1. ZrNi4P2 [#136], hafnium dopant on a zirconium site, 1 in 4: hybrid DFT (HSE06) (remark: doubtful: the average over energy may be far from the value at the Fermi level itself, and can even change the other way) density of states within about 0.4 eV of the Fermi level 0.478 states/eV per atom
2. Zr4BTe4 [#12], (010) surface plane, 7.5 Å film: HSEsol (remark: doubtful: it includes the strain energy of another functional's geometry) surface energy 1.26 J/m2
3. TiVCrMn [#216], neutral titanium vacancy defect, 32-atom cell: MS-PBEl density of states within about 0.4 eV of the Fermi level 1.073 states/eV per atom
4. AcScTeO6 [P312]: MACE-MPA-0 (machine-learned potential) bulk modulus 117 GPa
5. ordered Cd0.2Zn0.8Se0.4Te0.6 [#160], (11-20) surface plane, 4.2 Å film: DFT (LDA) ionization potential 5.73 eV
6. Y2IrNi [#123], silver dopant on a nickel site, 1 in 8: DFT (r2SCAN) density of states within about 0.4 eV of the Fermi level 0.523 states/eV per atom
7. CdHg2Zn2Se5 [R3m], (11-20) surface, 4.2 Å film: hybrid DFT (HSE06) mean distance to the nearest neighbour 2.484 Å, distance between the film's outermost nuclei 2.732 Å, shortest distance between two atoms 2.383 Å
8. Hf4Co7Ge6 [#229], iridium dopant on a cobalt site (6-fold site), 1 in 14: r2SCAN+rVV10 density of states within about 0.4 eV of the Fermi level 0.460 states/eV per atom